Simulation summary

Within r²SCAN, Cl solute at the Σ9 (114)[1-10] STGB in bcc W (interstitial occupancy, solute areal density of 2.35×10¹⁴ cm⁻²) is found to have a minimum Cl-W distance of 2.35 Å, a Bader charge on the chlorine solute of -0.93 e and a GB expansion along the plane normal, referenced to the clean GB of 0.20 Å.